First-principles data

compound	symmetry	case	functional	remark	energy of substitution [eV]
In3Ga5As7Sb	P1	Pb substituting for Ga (site 2 of 5), 1 in 10	DFT (LDA)	doubtful: it includes the strain energy of another functional's geometry	1.18
HfNi4Al3	R-3m	germanium at the aluminum position (Ge(Al)) (8-fold site), 1 out of 12	SOGGA	doubtful: it includes the strain energy of another functional's geometry	0.84
MnAl	Pm-3m	zirconium at the manganese position (Zr(Mn)), 1 out of 16	DFT-PBEsol	-	0.86
HgI2Cl	P1	tellurium at the iodine position (Te(I)) (site 3 of 4), 1 out of 16	DFT (LDA)	doubtful: it includes the strain energy of another functional's geometry	1.23
α-As2Te3	C2/m	beryllium at the arsenic position (Be(As)) (6-fold site), 1 out of 12	DFT (r2SCAN)	doubtful: it includes the strain energy of another functional's geometry	0.16
delafossite AgGaO2	R-3m	hafnium at the gallium position (Hf(Ga)), 1 out of 7	DFT (LDA)	doubtful: it includes the strain energy of another functional's geometry	-2.96
Sc4AgZn2In	R-3m	gallium at the zinc position (Ga(Zn)), 1 out of 8	hybrid DFT (HSE06)	doubtful: it includes the strain energy of another functional's geometry	-0.51
Mn2Co5Ni	I4/mmm	lithium at the manganese position (Li(Mn)), 1 out of 8	MACE-MPA-0 (machine-learned potential)	-	0.72
C15 NbCo2	-	lutetium at the niobium position (Lu(Nb)), 1 out of 8	DFT (r2SCAN)	doubtful: the cells may be in different spin or electronic states, so their differences needn't come from the stated change	-2.20
Sc3Pd2In4	P3	Hf substituting for Sc, 1 in 9	DFT (r2SCAN)	-	0.92
Ni2GeO4	Fd-3m	Cu substituting for Ge, 1 in 8	DFT-PBEsol	-	2.83
KBiO2	C2/c	lead at the bismuth position (Pb(Bi)), 1 out of 8	PET-OMat-S (machine-learned potential)	-	1.16
L12 Ni3Fe	Pm-3m	Si substituting for Ni, 1 in 24	DFT-PBEsol	-	-0.91
In6NP4As	P3m1	Ge substituting for In (site 2 of 6), 1 in 18	optB86b-vdW	doubtful: it includes the strain energy of another functional's geometry	0.61
Ru5Rh2Al7	P2/m	Co substituting for Rh, 1 in 4	hybrid DFT (HSE06)	doubtful: it includes the strain energy of another functional's geometry	2.01
Y8AsP3Te4	R-3m	lanthanum at the yttrium position (La(Y)) (next to 1 As, 2 P and 3 Te), 1 out of 16	hybrid DFT (HSE06)	-	-0.07
Cs3ZnH5	I4/mcm, tetragonal	substitutional B impurity at the Zn site, 1 in 4	DFT (r2SCAN)	-	0.85
SrCu2O2	I4_1/amd	rhodium at the copper position (Rh(Cu)), 1 out of 12	DFT (r2SCAN)	doubtful: the cell isn't fully relaxed	1.55
RbF2	I4/mmm	strontium at the rubidium position (Sr(Rb)), 1 out of 8	hybrid DFT (HSE06)	doubtful: it includes the strain energy of another functional's geometry	-6.40
AgAuGa2Se4	I-4	tin at the gallium position (Sn(Ga)) (site 1 of 2), 1 out of 10	DFT (LDA)	doubtful: it includes the strain energy of another functional's geometry	1.23
Nb3Te4	P6_3/m	zirconium at the niobium position (Zr(Nb)), 1 out of 12	DFT (r2SCAN)	-	-1.13
PdAuAg6	P-6m2	Cu substituting for Au, 1 in 6	PET-OMat-S (machine-learned potential)	-	0.52
Ca2IrB	R3m	gallium at the boron position (Ga(B)), 1 out of 13	BEEF-vdW	doubtful: it includes the strain energy of another functional's geometry	-0.61
double perovskite Sr2AlTaO6	Fm-3m	hydrogen at the oxygen position (H(O)), 1 out of 24	DFT (r2SCAN)	-	6.39
Ag3Al5	P4mm	cadmium at the aluminum position (Cd(Al)) (site 5 of 5), 1 out of 20	SOGGA	-	0.21
Hf2Sn2S5Se3	Pm	chlorine at the sulfur position (Cl(S)) (site 2 of 5), 1 out of 10	r²SCAN+rVV10	doubtful: it includes the strain energy of another functional's geometry	-0.01
Sc3AlO6	Cmc2_1	nitrogen at the oxygen position (N(O)) (site 2 of 4), 1 out of 24	AM05	doubtful: it includes the strain energy of another functional's geometry	5.21
Ba4SrAu	P2_1/m	palladium at the gold position (Pd(Au)), 1 out of 4	hybrid DFT (HSE06)	doubtful: the k-mesh, or the interpolation on it, may be too coarse	-0.01
Y2HfO5	C2/c	indium at the hafnium position (In(Hf)), 1 out of 4	MACE-MPA-0+D3(BJ) (machine-learned potential)	-	6.72
LiInPb2O6	R3	tin at the indium position (Sn(In)), 1 out of 4	DFT (LDA)	doubtful: it includes the strain energy of another functional's geometry	-0.79
Ti3AlB4	Pmmm	cadmium at the aluminum position (Cd(Al)), 1 out of 4	OFR2	-	0.88
Cr2Pt9Cu	P4/mmm	molybdenum at the chromium position (Mo(Cr)), 1 out of 8	DFT (r2SCAN)	doubtful: it includes the strain energy of another functional's geometry	-0.26